Computed values

formula  symmetry  system  method  minimum Ta–Ta distance at maximum stress among atoms that are neighbors in the unstrained crystal [angstrom]  largest separation of initially neighboring tantalum atoms at the highest stress reached [angstrom]
Ta  No. 229  stretched along [210], otherwise unconstrained  r2SCAN  2.84  3.87